First-principles data

| compound | symmetry | system | theory | result |
|---|---|---|---|---|
| Nb4CuGe3 | I4/mcm | face: (0 0 1) | a learned potential, on slabs that it relaxed and DFT didn't | ⟨γ⟩_Wulff (MLIP-relaxed slabs, not DFT-relaxed) 2.26 J/m^2; relative area of the predominant {hkl} family on the equilibrium crystal shape (ECS), from MLIP-optimized slabs without DFT reoptimization 31 %; flatness of the Wulff polyhedron based on surface slabs relaxed only with a machine-learned force field 1.05; equilibrium crystal shape (ECS) elongation from MLFF-relaxed slabs without DFT relaxation 1; sphericity of the equilibrium crystal shape from slabs relaxed with a machine-learning potential rather than DFT 0.98; area fraction of {001} facets in the Wulff shape (MLIP-relaxed slabs, no DFT relaxation) 2 % |
| Al3Cu2Gd3O12 | Ia-3d, #230 | - | a learned potential, on slabs that it relaxed and DFT didn't | ⟨γ⟩_Wulff (MLIP-relaxed slabs, not DFT-relaxed) 1.70 J/m^2; relative area of the predominant {hkl} family on the equilibrium crystal shape (ECS), from MLIP-optimized slabs without DFT reoptimization 34 %; flatness of the Wulff polyhedron based on surface slabs relaxed only with a machine-learned force field 1; equilibrium crystal shape (ECS) elongation from MLFF-relaxed slabs without DFT relaxation 1; sphericity of the equilibrium crystal shape from slabs relaxed with a machine-learning potential rather than DFT 0.98 |
| Ru2ZnSi | Fm-3m | - | a learned potential, on slabs that it relaxed and DFT didn't | ⟨γ⟩_Wulff (MLIP-relaxed slabs, not DFT-relaxed) 2.43 J/m^2; relative area of the predominant {hkl} family on the equilibrium crystal shape (ECS), from MLIP-optimized slabs without DFT reoptimization 71 %; flatness of the Wulff polyhedron based on surface slabs relaxed only with a machine-learned force field 1; equilibrium crystal shape (ECS) elongation from MLFF-relaxed slabs without DFT relaxation 1; sphericity of the equilibrium crystal shape from slabs relaxed with a machine-learning potential rather than DFT 0.95 |
| HfCuCsTeS2 | Cmcm, #63 | - | a learned potential, on slabs that it relaxed and DFT didn't | ⟨γ⟩_Wulff (MLIP-relaxed slabs, not DFT-relaxed) 0.44 J/m^2; relative area of the predominant {hkl} family on the equilibrium crystal shape (ECS), from MLIP-optimized slabs without DFT reoptimization 26 %; flatness of the Wulff polyhedron based on surface slabs relaxed only with a machine-learned force field 1.36; equilibrium crystal shape (ECS) elongation from MLFF-relaxed slabs without DFT relaxation 1.14; sphericity of the equilibrium crystal shape from slabs relaxed with a machine-learning potential rather than DFT 0.92 |
| HfAlTe | P4/nmm, #129 | - | a learned potential, on slabs that it relaxed and DFT didn't | ⟨γ⟩_Wulff (MLIP-relaxed slabs, not DFT-relaxed) 0.91 J/m^2; relative area of the predominant {hkl} family on the equilibrium crystal shape (ECS), from MLIP-optimized slabs without DFT reoptimization 44 %; flatness of the Wulff polyhedron based on surface slabs relaxed only with a machine-learned force field 2.1; equilibrium crystal shape (ECS) elongation from MLFF-relaxed slabs without DFT relaxation 1; sphericity of the equilibrium crystal shape from slabs relaxed with a machine-learning potential rather than DFT 0.85 |
| NbCuCs2Te4 | Fddd, #70 | - | a learned potential, on slabs that it relaxed and DFT didn't | ⟨γ⟩_Wulff (MLIP-relaxed slabs, not DFT-relaxed) 0.23 J/m^2; relative area of the predominant {hkl} family on the equilibrium crystal shape (ECS), from MLIP-optimized slabs without DFT reoptimization 41 %; flatness of the Wulff polyhedron based on surface slabs relaxed only with a machine-learned force field 1.38; equilibrium crystal shape (ECS) elongation from MLFF-relaxed slabs without DFT relaxation 2.05; sphericity of the equilibrium crystal shape from slabs relaxed with a machine-learning potential rather than DFT 0.82 |
| antimony phosphide (SbP) | P2/m, #10 | - | a learned potential, on slabs that it relaxed and DFT didn't | ⟨γ⟩_Wulff (MLIP-relaxed slabs, not DFT-relaxed) 0.44 J/m^2; relative area of the predominant {hkl} family on the equilibrium crystal shape (ECS), from MLIP-optimized slabs without DFT reoptimization 43 %; flatness of the Wulff polyhedron based on surface slabs relaxed only with a machine-learned force field 1.54; equilibrium crystal shape (ECS) elongation from MLFF-relaxed slabs without DFT relaxation 1.35; sphericity of the equilibrium crystal shape from slabs relaxed with a machine-learning potential rather than DFT 0.82 |
| Na2Si7As6 | C2/m | - | a learned potential, on slabs that it relaxed and DFT didn't | ⟨γ⟩_Wulff (MLIP-relaxed slabs, not DFT-relaxed) 0.39 J/m^2; relative area of the predominant {hkl} family on the equilibrium crystal shape (ECS), from MLIP-optimized slabs without DFT reoptimization 50 %; flatness of the Wulff polyhedron based on surface slabs relaxed only with a machine-learned force field 1.47; equilibrium crystal shape (ECS) elongation from MLFF-relaxed slabs without DFT relaxation 2.6; sphericity of the equilibrium crystal shape from slabs relaxed with a machine-learning potential rather than DFT 0.71 |